{"formula": "N-vacancy defect near the interface between SiO2 and GaN(1-100)", "case": "1.7 Å into the GaN from interface 1, at a site bonded to 4 Ga, Fermi level at the VBM of GaN, against N2 molecules", "xc": "r2SCAN meta-GGA", "remark": "one site in one model; the defect moves or rebonds away from this site; not checked against measurements", "ΔE_f, charge state +1 [eV]": 0.33}
{"formula": "the reaction Si3H8* → SiH3SiH2* + SiH3* on Ni-terminated δ-Ni2Si(100) (axes b < a < c) precovered with 2.9 CH2CHCH2 per nm²", "case": "1.05 nm² cell", "xc": "harmonic transition-state theory on optB88-vdW//rev-vdW-DF2", "remark": "the same calculation in rev-vdW-DF2 missed its lab check on clean surfaces' barriers; the layer rearranges into a higher form than its reference, and a lower one may exist; an adsorbate has partly split; it may split as it lands", "lg(k_fwd/s⁻¹) at 200 °C": 6.2, "lg(k_fwd/s⁻¹) at 300 °C": 7.4, "lg(k_fwd/s⁻¹) at 400 °C": 8.3}
{"formula": "4H-SiC", "sg": "P63mc", "case": "Cl on C's site next to P on Si's site, 4H polytype, charge -1, spin 1/2, on the hexagonal site of C and the quasi-cubic site of Si, about C1 symmetry, nucleus: C with 4 Si at 1.84 to 1.89 Å, 1.84 Å from the atom with the most spin", "xc": "PBEsol on HSE06 geometries", "remark": "rough, as it's sensitive to the k-mesh", "A_iso(¹³C) [MHz]": 19.5, "dipolar part of the ¹³C hyperfine interaction, (A∥ − A_iso)/2 [MHz]": 2.58}
{"formula": "SF6/fluorinated w-ZnO(10-10) (11.9 F nm⁻²)", "case": "undissociated, 0.75 molecules/nm²", "xc": "ωB97M-V//r2SCAN+rVV10", "remark": "not checked against measurements; the surface is metastable, as it has a lower form", "binding energy to the surface (negative if bound) [eV]": -0.32}
{"formula": "P63mc phase of AlN incorporating 3.0×10²¹ Te atoms per cm³ in place of 6.25% of its N atoms", "case": "non-SOC calculation, ordered array of neutral impurities, host at its undoped r2SCAN lattice constants", "xc": "TASK on r2SCAN geometries", "remark": "not checked against measurements; the structure may be peculiar to so small a cell", "shift of the lowest majority-spin VBM-derived level upon doping [eV]": -0.945, "spectral weight of the lowest component of the split valence band maximum in the majority-spin channel [%]": 33, "doping-induced valence-band-edge shift ΔE_v for the second-lowest split component (majority spin) [eV]": 0.482, "host VBM character of the second-lowest VBM-derived majority-spin level [%]": 58}
{"formula": "Cu(100) (clean surface)", "case": "ordered monolayer of the phosphonic acid C6H6F9O3P (R-PO(OH)2 → RPO3H* + ½ H2, R = 1H,1H,2H,2H-perfluorohexyl), areal density 2.63 nm⁻², 1-molecule supercell", "xc": "optB88-vdW on rev-vdW-DF2 geometries", "remark": "not checked against measurements", "energy of reaction per attached molecule starting from the unfunctionalised substrate and the gas (negative if downhill) [eV]": -2.21}
{"formula": "low quartz SiO2(10-10) with 7.6 vicinal silanols per square nanometre", "case": "etch step (*O)3Si(OH) + HF(g) → (*O)2SiF(OH) + *OH (HF breaking the Si-O back bond, with a neighbouring group of the surface as the proton's relay), 1.31 nm² slab model", "xc": "r2SCAN+rVV10", "highest occupied orbital energy of the initial slab on the absolute vacuum scale [eV]": -8.50, "E_LUMO (slab, before reaction, vs. vacuum) [eV]": -2.06, "shift in the cell's outward dipole moment in the adsorbed-product state, referenced to the surface before the step [e Å]": -0.11}
{"formula": "N2O* → N2* + O* step on iridium(111) carrying 2.5 preadsorbed N,N'-dimethylacetamidinate (Me-amd) ligands per nm²", "case": "1.61 nm² cell, Me-amd: N,N'-dimethylacetamidinate", "xc": "rev-vdW-DF2", "remark": "this method missed its lab check on clean surfaces' barriers", "activation barrier relative to the adsorbed reactant [eV]": 0.04, "reverse activation energy relative to the separately adsorbed products [eV]": 1.89, "E_a,app (from the gas-phase reactant) [eV]": -1.02}
{"formula": "B1 MgO", "case": "Hf_{Mg}, charge 0, spin 1, about C2h symmetry, nucleus: O with 5 Mg at 2.03 to 2.18 Å and 1 Hf at 2.21 Å, 2.21 Å from the atom with the most spin, mean of 2 alike", "xc": "HSE06 hybrid DFT", "p-orbital spin population in the atom's PAW sphere [electrons]": 0.023}
{"formula": "a-In-Ga-O (cation ratio In:Ga = 2:1)", "case": "O atom (bonded to 2 In and 1 Ga; 3.48 Å from the defect) at interstitial H (charge -1; as a hydroxyl; nearest metals Ga at 2.3 Å, Ga at 2.4 Å, In at 2.6 Å, In at 2.8 Å and Ga at 3.0 Å)", "xc": "HSE06 on r2SCAN geometries", "remark": "such values missed their lab check; a learned potential made the glass; it may ionize in a larger cell; metals trap two of the electrons, and in HSE06 such forms are almost never as stable as charge +1; includes a lasting rearrangement of the glass", "¹⁷O NMR quadrupolar coupling parameter C_Q [MHz]": 6.08}
{"formula": "wurtzite GaN", "sg": "P63mc", "case": "As on N's site next to Fe on Ga's site, charge +2, spin 5/2, about Cs symmetry, nucleus: N with 1 Fe at 1.91 Å and 3 Ga at 1.95 to 1.99 Å, 1.91 Å from the atom with the most spin, mean of 2 alike", "xc": "HSE06 hybrid DFT", "remark": "a state with opposed spins is lower; not HSE06's ground state", "p-orbital spin population in the atom's PAW sphere [electrons]": 0.099}
{"formula": "amorphous Ga-Zn oxide (Ga:Zn = 1:1)", "case": "Zn atom (bonded to 4 O; 3.76 Å from the defect) at interstitial H (charge +1; as a hydroxyl; nearest metals Zn at 2.5 Å, Ga at 2.5 Å, Zn at 2.5 Å, Zn at 2.6 Å and Ga at 2.8 Å)", "xc": "r2SCAN meta-GGA", "remark": "such values missed their lab check; a learned potential made the glass; includes a lasting rearrangement of the glass", "QCC C_Q for Zn-67 [MHz]": -17.8, "EFG asymmetry parameter η": 0.38}
{"formula": "m-HfO2(-111) surface without adsorbates", "case": "band of the skeletal bend at Si bonded to two C, N and O (mixed with the skeletal bend at Hf bonded to N and six O; the lower in wavenumber of 2 such; one mode per cell) at the reacting site after the step SiMe2(NMe2)2 → SiMe2(NMe2)* + NMe2*, A_cell = 1.3 nm²", "xc": "rev-vdW-DF2", "remark": "such values missed their lab check in r2SCAN+rVV10; the product may have lower forms; less sure, as it couples to atoms that were held", "harmonic vibrational wavenumber ν̃ [cm⁻¹]": 359}
{"formula": "reaction Rh(acac)(cod)* → Rh(acac)* + cod* on Rh(211) precovered with 7.9 NH per nm²", "case": "1.78 nm² cell, acac: acetylacetonate, cod: 1,5-cyclooctadiene", "xc": "RPBE//rev-vdW-DF2", "remark": "the surface itself rearranges; the path may rise further; only an estimate, as no saddle converged; the reactant is unbound in this method, so this means little", "activation barrier relative to the adsorbed reactant [eV]": 2.08}
{"formula": "amorphous InGaZnO4 with 6.9 OH per nm²", "case": "band of the rock of CH3 bonded to Si (the higher in wavenumber of 2 such; 2 modes per cell) at the reacting site after the step O-H* + O-SiMe2(NMe2)* → (O)2SiMe2* + HNMe2 (earlier: SiMe2(NMe2)2 binds at O-H and loses NMe2 as HNMe2), 1.2 nm² cell", "xc": "r2SCAN+rVV10", "remark": "such values missed their lab check in r2SCAN+rVV10; one small patch, and a learned potential made the glass; the product may have lower forms", "harmonic band position averaged over modes with intensities as weights [cm⁻¹]": 837, "harmonic vibrational frequency upon H-to-D isotopic substitution [cm⁻¹]": 717}
{"formula": "the gas-phase dissociative ionization e⁻ + YCp2(SH) → YCp(SH) + Cp⁺ + 2 e⁻", "xc": "PBE0-D3(BJ)//ωB97X-D3(BJ)", "remark": "not checked against measurements", "thermodynamic threshold (T = 0 K) [eV]": 12.79}
{"formula": "the gas-phase dissociative electron attachment e⁻ + SbMe2Ph → SbMePh + CH3⁻", "xc": "r2SCAN-D4//ωB97X-D3(BJ)", "remark": "not checked against measurements", "thermodynamic threshold (T = 0 K) [eV]": 2.34}
{"formula": "wurtzite AlN", "sg": "P63mc", "case": "Hf on Al's site next to Zn on Al's site, charge +1, spin 1/2, about Cs symmetry, nucleus: Al with 4 N at 1.87 to 1.90 Å, 1.9 Å from the atom with the most spin", "xc": "r2SCAN on HSE06 geometries", "²⁷Al nuclear quadrupole coupling constant (NQCC) [MHz]": 4.35, "local spin population from Voronoi analysis [electrons]": -0.003}
{"formula": "the reaction AlCl3* → AlCl2* + Cl* on Al/Co-terminated CoAl(110) precovered with 6.6 CO per nm²", "case": "0.91 nm² cell", "xc": "optB88-vdW//rev-vdW-DF2", "remark": "the same calculation in rev-vdW-DF2 missed its lab check on clean surfaces' barriers; the layer rearranges into a higher form than its reference, and a lower one may exist; the saddle has no imaginary mode on a rigid slab", "activation barrier relative to the adsorbed reactant [eV]": 1.15}
{"formula": "elementary step SiCl2OC(CH3)(CHC(CH3)(O))(ads) → SiClOC(CH3)(CHC(CH3)(O))(ads) + Cl(ads) on ScSi(010) with Sc/Si termination, indexed with axes c < a < b", "xc": "r2SCAN+rVV10//rev-vdW-DF2", "remark": "not checked against measurements", "reaction energy for separately adsorbed reactants and products [eV]": -1.25}
{"formula": "SiH2I2 on Si-precovered (11.8 nm⁻²), Si-terminated TaSi2(10-12)", "case": "lateral cell area: 1.53 nm²", "xc": "RPBE//rev-vdW-DF2", "remark": "the same calculation in rev-vdW-DF2 missed its lab check on clean surfaces; an adsorbed state may be short-lived; it may split as it lands; it binds differently on the clean surface", "ΔΔE_ads vs. clean surface (positive = weaker binding) [eV]": 0.24}
{"formula": "gas-phase ligand exchange Ru(Me-amd)2(CO)2 + AlCl3 → Ru(Me-amd)Cl(CO)2 + Al(Me-amd)Cl2", "case": "Me-amd: N,N'-dimethylacetamidinate", "xc": "transition-state theory with Eckart tunneling on ωB97M-V//ωB97X-D3(BJ)", "remark": "not checked against measurements; in ωB97M-V at 300 °C it's limited by collisions, so only an upper bound; overstated, as the saddle lies below the reactants; the pair may be trapped as a complex", "log10 k_HPL at 100 °C (k in cm³/molecule/s)": -9.6, "log10 k_HPL at 200 °C (k in cm³/molecule/s)": -9.6, "log10 k_HPL at 300 °C (k in cm³/molecule/s)": -9.6, "log10 k_HPL at 400 °C (k in cm³/molecule/s)": -9.5}
{"formula": "MgZnO2 (Pmc2₁) containing 6.6×10²⁰ cm⁻³ Nb dopants on Mg sites (Nb occupancy of 3.12% of the Mg sites)", "case": "ordered alloy phase, periodic dopants in the neutral charge state, undoped r2SCAN lattice vectors, spin-orbit effects omitted", "xc": "LAK on r2SCAN geometries", "remark": "not checked against measurements", "total moment μ_tot per dopant [Bohr magnetons]": 2.01, "atom-resolved magnetic moment M(Nb) [Bohr magnetons]": 1.51, "mag. moment on the atoms bonded to Nb [Bohr magnetons]": 0.12}
{"formula": "C_Ga near the Al2O3/GaN(0001) interface", "case": "depth 5.9 Å in the GaN, Ga-polar (0001) face against Al2O3, interface 1", "xc": "HSE06 hybrid DFT", "remark": "one site in one model; this method missed its lab check", "+2/+1 CTL relative to the GaN VBM [eV]": 0.19}